Computed values

We ran PET-OMat-S (machine-learned potential) on Ta2WN3 [P-6] (remark: without LO-TO splitting) and found that its highest zone-center phonon frequency is 662 cm⁻¹.

When MgInCl5 [Immm] is calculated with GGA-PBEsol (remark: without LO-TO splitting), the highest zone-center phonon frequency is 502 cm⁻¹.

When BeCu2GeSe4 [I-42m] is calculated with PET-OMAD-S (machine-learned potential) (remark: without LO-TO splitting), the highest zone-center phonon frequency is 501 cm⁻¹.

We ran PET-MAD-S 1.6 (machine-learned potential) on HgZn4SSe4 [R3m] (remark: without LO-TO splitting) and found that its highest zone-center phonon frequency is 313 cm⁻¹.

When CaCo7O12 [Im-3] is calculated with PET-OMat-S (machine-learned potential) (remark: not the ground state; without LO-TO splitting), the highest zone-center phonon frequency is 658 cm⁻¹.

When Cu2HfP2 [P-3m1] (-1% biaxial strain in the (0001) plane) is calculated with PET-OMAD-S (machine-learned potential) (remark: without LO-TO splitting), the highest zone-center phonon frequency is 371 cm⁻¹.

We ran GGA-PBEsol on Li4SnS4 [I-42m] (remark: without LO-TO splitting) and found that its highest zone-center phonon frequency is 394 cm⁻¹.

We ran MACE-MPA-0 (machine-learned potential) on Ru7Co [P-6m2] (remark: without LO-TO splitting) and found that its highest zone-center phonon frequency is 247 cm⁻¹.